| compound | symmetry | system | method | remark | result |
|---|---|---|---|---|---|
| Co2Si2TiV | Pmn21, #31 | +1.5% biaxial strain in the (001) plane, other dimensions held | PET-MAD-S 1.6 (machine-learned potential) | - | E_strain 7.089 meV per atom; average in-plane stress (σxx + σyy)/2 (tensile > 0) 5.984 GPa |
| cubic strontium fluoride | - | +1% biaxial strain in the (110) plane | DFT (r2SCAN) | - | E_strain 1.306 meV per atom; average in-plane stress (σxx + σyy)/2 (tensile > 0) 1.232 GPa |
| NbO10Ta2V | Pm, #6 | +3% uniaxial strain along [100] | DFT (r2SCAN) | doubtful | E_strain 6.616 meV per atom |
| WSSe | P-6m2 | +2.4% biaxial strain in the (0001) plane, other dimensions held | PET-MAD-S 1.6+D3(BJ) (machine-learned potential) | - | E_strain 18.90 meV per atom; average in-plane stress (σxx + σyy)/2 (tensile > 0) 6.238 GPa |
| 2H-tungsten diselenide | - | -1.5% biaxial strain in the (0001) plane | PBE+D3(BJ) | - | E_strain 6.868 meV per atom; average in-plane stress (σxx + σyy)/2 (tensile > 0) -3.715 GPa |
| sodium zinc fluoride | Pnma, #62 | -3% biaxial strain in the (001) plane | CHGNet 0.3.0 (machine-learned potential) | - | E_strain 7.936 meV per atom; average in-plane stress (σxx + σyy)/2 (tensile > 0) -3.623 GPa |
| HfMoN2 | P-3m1, #164 | +0.75% uniaxial strain along [1-100] | PET-OMAD-S (machine-learned potential) | - | E_strain 0.570 meV per atom; stress along the uniaxial loading direction (positive for tension) 2.306 GPa |
| hexagonal delafossite CuO2Sc | - | +1.6% biaxial strain in the (0001) plane, other dimensions held | DFT (PBE) | - | E_strain 4.952 meV per atom; average in-plane stress (σxx + σyy)/2 (tensile > 0) 4.005 GPa |
| Ba2O6ScTa | Pmm2, #25 | -1.5% uniaxial strain along [100] | DFT (PBEsol) | - | E_strain 3.083 meV per atom; stress along the uniaxial loading direction (positive for tension) -4.595 GPa |
| NbS3SeW | - | atomically thin sheet, +1.5% uniaxial strain in its plane, at right angles to a shortest lattice vector, other dimensions held | PET-OMat-S (machine-learned potential) | - | E_strain 2.221 meV per atom; 2D uniaxial stress σ (positive in tension) 1.501 N/m |
| Cd2PbSSe2 | P-3m1, #164 | +3.6% biaxial strain in the (0001) plane | WC | - | E_strain 17.43 meV per atom; average in-plane stress (σxx + σyy)/2 (tensile > 0) 3.191 GPa |
| AgCu | P4/mmm | +3% uniaxial strain along [001], other dimensions held | DFT-LDA | doubtful: the k-mesh, or the interpolation on it, may be too coarse | E_strain 6.358 meV per atom; stress along the uniaxial loading direction (positive for tension) 5.070 GPa |
| inverse spinel magnesium orthostannate | Imma, #74 | +4.5% shear strain between [010] and [001] | PET-MAD-S 1.6 (machine-learned potential) | - | E_strain 7.547 meV per atom; tangential stress 4.664 GPa |
| AlCu2InS4 | I-4, #82 | +2% biaxial strain in the (001) plane | DFT (PBE) | - | E_strain 3.727 meV per atom; average in-plane stress (σxx + σyy)/2 (tensile > 0) 1.500 GPa |
| Hg3SO6 | P3121 | +2.4% biaxial strain in the (0001) plane | r2SCAN+D3(BJ) | - | E_strain 8.416 meV per atom; average in-plane stress (σxx + σyy)/2 (tensile > 0) 3.851 GPa |
| GaIn3S2Se2 | R3m, #160 | +1% biaxial strain in the (0001) plane | MACE-MPA-0+D3(BJ) (machine-learned potential) | - | E_strain 1.721 meV per atom; average in-plane stress (σxx + σyy)/2 (tensile > 0) 0.994 GPa |
| TiO2(B) | C2/m | +2.4% uniaxial strain along [001] | CHGNet 0.3.0 (machine-learned potential) | - | E_strain 3.159 meV per atom; stress along the uniaxial loading direction (positive for tension) 3.347 GPa |
| SiGe7 | Pmm2 | +1% biaxial strain in the (100) plane | GFN1-xTB (tight binding) | - | E_strain 1.782 meV per atom; average in-plane stress (σxx + σyy)/2 (tensile > 0) 1.096 GPa |
| CrNaP2S7 | C2, #5 | +2.4% biaxial strain in the (001) plane, other dimensions held | PET-OMat-S (machine-learned potential) | - | E_strain 5.726 meV per atom; average in-plane stress (σxx + σyy)/2 (tensile > 0) 1.445 GPa |
| 2H-silver | - | +3% biaxial strain in the (0001) plane | EAM (force field) | - | E_strain 16.15 meV per atom; average in-plane stress (σxx + σyy)/2 (tensile > 0) 4.620 GPa |
| O6Si2Sn | C2, #5 | +1% uniaxial strain along [100] | PET-OMAD-S (machine-learned potential) | - | E_strain 0.175 meV per atom; stress along the uniaxial loading direction (positive for tension) 0.393 GPa |
| AlGa2N4Sc | Pm, #6 | +2% uniaxial strain along [010], other dimensions held | SevenNet-l3i5 (machine-learned potential) | - | E_strain 4.155 meV per atom; stress along the uniaxial loading direction (positive for tension) 5.390 GPa |
| HfZr3O8 | P-4m2 | +6.75% shear strain between [001] and [110] | MACE-MPA-0 (machine-learned potential) | - | E_strain -1.112 meV per atom; tangential stress 0.259 GPa |
| MoSi6W2 | C222, #21 | +2.4% uniaxial strain along [100], other dimensions held | PET-OMAD-S (machine-learned potential) | - | E_strain 8.972 meV per atom; stress along the uniaxial loading direction (positive for tension) 8.734 GPa |